DFT results

Hf2Si3 in Pmma; r2SCAN; theoretical density: 8.28 g/cm³; crystal binding energy relative to isolated atoms: 5.82 eV atom⁻¹; DOS at the Fermi level: 0.483 per eV per atom
InGaO3 in R-3; r2SCAN; theoretical density: 6.94 g/cm³; signed distance to the hull of all other phases (positive above): 44 meV atom⁻¹; crystal binding energy relative to isolated atoms: 4.68 eV atom⁻¹
Zr2NbCN2 in I4/mmm; r2SCAN; theoretical density: 7.36 g/cm³; crystal binding energy relative to isolated atoms: 7.33 eV atom⁻¹; DOS at the Fermi level: 0.294 per eV per atom
AsTe3 in R-3m; r2SCAN+rVV10; theoretical density: 6.44 g/cm³; signed distance to the hull of all other phases (positive above): 38 meV atom⁻¹; crystal binding energy relative to isolated atoms: 2.61 eV atom⁻¹
CsNb3Sb5 in P6/mmm; r2SCAN+rVV10; theoretical density: 6.40 g/cm³; signed distance to the hull of all other phases (positive above): 46 meV atom⁻¹; crystal binding energy relative to isolated atoms: 4.27 eV atom⁻¹; DOS at the Fermi level: 0.39 per eV per atom
Rb2Sc6Se9 in P-31m; r2SCAN; theoretical density: 4.28 g/cm³; signed distance to the hull of all other phases (positive above): 10 meV atom⁻¹; crystal binding energy relative to isolated atoms: 4.74 eV atom⁻¹; DOS at the Fermi level: 0.32 per eV per atom
LiPtSc6I12 in R-3; r2SCAN+rVV10; theoretical density: 5.10 g/cm³; signed distance to the hull of all other phases (positive above): -1 meV atom⁻¹; crystal binding energy relative to isolated atoms: 3.89 eV atom⁻¹
MnCo2Ga3 in P-3m1; r2SCAN; theoretical density: 8.47 g/cm³; crystal binding energy relative to isolated atoms: 3.67 eV atom⁻¹; DOS at the Fermi level: 0.39 per eV per atom
PrAl2N3 in Cmc21; r2SCAN; theoretical density: 5.02 g/cm³
CuAlSiTe4 in I-4; r2SCAN+rVV10; theoretical density: 5.13 g/cm³; crystal binding energy relative to isolated atoms: 3.50 eV atom⁻¹; vs experiment: CuAlSiTe4 (tetragonal): density = 4.86 g/cm³ (calculated from X-ray cell)
LaThNiN in Cmcm; LDA; theoretical density: 10.02 g/cm³; DOS at the Fermi level: 0.76 per eV per atom
NdNiAl in Pnma; r2SCAN; theoretical density: 6.64 g/cm³; signed distance to the hull of all other phases (positive above): -2 meV atom⁻¹; DOS at the Fermi level: 0.40 per eV per atom